ordered Al0.5Ga0.5P0.25As0.5Sb0.25 (space group Cm), (2+2) SL
functional: PET-OMAD-S+D3(BJ) (machine-learned potential)
mean atomic volume: 22.9 Å³/atom

SnS2, 2D form, bilayer, parallel stacking, S over S
functional: LDA
binding energy per unit area between the two layers: 0.066 J m⁻²

AlGa3N2SbP (space group Pm), (2+2) SL
functional: PBEsol
formation energy per atom: -0.25 eV per atom

TiSe2, 2D form, 2L, θ = 180°, Se atop Ti
functional: MS2
work function Φ: 5.42 eV